Calculated properties

[PBEsol] ZrSnTe4, sheet: calculated band gap = 0.0 eV
[r2SCAN] tetragonal CoCu₄Al₂ in No. 107, neutral Cu vacancy defect (v_Cu) (next to 4 Al, 4 Co and 4 Cu), cell size N_atoms = 35 (remark: doubtful: the cells may be in different spin or electronic states, so their differences needn't come from the stated change): density of states within about 0.4 eV of the Fermi level = 0.409 states/eV per atom, spin polarisation near the Fermi level = -26.94 %, net spin moment of the cell = 9.367 μB, largest spin moment on one atom = 1.920 μB
[r2SCAN] monoclinic Zr₂Ta₃Si₄(010) surface in No. 14, t_film = 3.4 Å: surface energy = 2.6 J/m²
[r2SCAN] Ba4Ga3Ge in Pmm2, neutral Ga vacancy (site 1 of 3), 32-atom cell, from the pure elements: defect formation energy = 1.3 eV
[PBEsol] rhombohedral Ag₃Zn₂Al₆ in No. 166, Mg replacing Zn (Mg_Zn), 1 in every 8 substituted: density of states within about 0.4 eV of the Fermi level = 0.336 states/eV per atom
[PBEsol] D019 MoCo₃ in No. 194: net moment = 0.2 μB per atom
[PET-OMat-S (machine-learned potential)] triclinic CuInBrI₃ in No. 1, Ga replacing In (Ga_In), 1 in every 5 substituted: substitution energy = 0.0 eV
[LDA] monoclinic SnGeTe₂S₂ in No. 5: energy of formation = -0.2 eV per atom